Calculated properties

formula; symmetry; theory; heat of formation [eV/atom]; measured
triclinic K₂S₂O₈; P1̄; hybrid DFT (HSE06); -1.50; formation enthalpy -458.3 kcal/mol (triclinic)
rhombohedral Cs₂Mg(TeO₃)₂; R3̄m; r2SCAN+rVV10; -1.77; -
InBN; Pca21; r2SCAN+rVV10; -0.82; -
orthorhombic LiSi₈; Imm2; DFT (r2SCAN); 0.06; -
orthorhombic CsSnI₂Cl; Pmc2₁; r2SCAN+rVV10; -1.26; -
triclinic K₂Be₂O₃; P1̄; DFT (r2SCAN); -2.25; -
orthorhombic SnGeO₄; Cmmm; hybrid DFT (HSE06); -1.64; -
monoclinic Rb₂CaSnO₄; P2₁/m; DFT (r2SCAN); -2.07; -
orthorhombic CsAgTe; Pnma; HSE06+D3; -0.72; -
cubic Cu₃NbPdTe₄; P4̄3m; DFT (r2SCAN); -0.23; -
delafossite CoPtO₂; -; r2SCAN+rVV10; -1.12; -
orthorhombic Na₃AsS₄; Pmn2₁; DFT (r2SCAN); -0.90; -
orthorhombic NaPb₅; Cmmm; DFT (r2SCAN); -0.10; -
rhombohedral Sr₂BiNbO₆; R3; DFT (r2SCAN); -2.68; -
GeP2; Pa-3; DFT (r2SCAN); 0.08; -
monoclinic RbKWO₄; C2/m; r2SCAN+rVV10; -2.38; -
tetragonal ErOI; P4/nmm; r2SCAN+rVV10; -3.09; -
hexagonal Au₃TlBi₂; P6̄m2; DFT (r2SCAN); 0.00; -
monoclinic BiSbS₃; P2₁/m; DFT (r2SCAN); -0.31; -
cubic Ba₂CoCrO₆; Fm3̄m; r2SCAN+U; -2.22; -
monoclinic V₃H; C2/m; DFT (r2SCAN); -0.10; -
TlPo; Fm-3m; DFT (PBEsol); -0.05; -
RbAsCl6; R-3; rev-vdW-DF2; -1.01; -
tetragonal CsWAsO₆; P4₁22; DFT (r2SCAN); -1.97; -
orthorhombic KLi₂AlF₆; Imm2; r2SCAN+rVV10; -3.47; -
CsRbSiTe3; C2/m; r2SCAN+rVV10; -0.82; -
tetragonal Na₅LiSn₂; I4̄2d; DFT (r2SCAN); -0.21; -
trigonal CsCuCdS₂; P3m1; r2SCAN+rVV10; -0.82; -
tetragonal Cs₂HgNiCl₆; I4/mmm; r2SCAN+rVV10; -1.50; -
rhombohedral Mg₃Ag₁₂Cd₃Al₂; R32; DFT (PBEsol); -0.12; -
tetragonal AcOsN₂; P4/mmm; DFT (r2SCAN); -0.81; -
orthorhombic ScSn₄; Cmcm; DFT (r2SCAN); -0.22; -